NiAs-type TiSe by DFT-HSE06 => near-Fermi-level density of states (DOS, window half-width ≈ 0.4 eV) 0.405 states/eV per atom
Zr3AlC2 MAX phase (P63/mmc), Mg substituting for Zr (6-fold site), 1 in 24 by DFT-PBEsol => near-Fermi-level density of states (DOS, window half-width ≈ 0.4 eV) 0.322 states/eV per atom
hexagonal ordered Hf₀.₁₂₅Zr₀.₈₇₅N (No. 187), point defect S_N (site 1 of 4), 12.5% S doping by r2SCAN+rVV10 => near-Fermi-level density of states (DOS, window half-width ≈ 0.4 eV) 0.300 states/eV per atom
monoclinic PdAu (No. 12), point defect Zn_Au, substitution level 1/18 by MS-B86bl => near-Fermi-level density of states (DOS, window half-width ≈ 0.4 eV) 0.898 states/eV per atom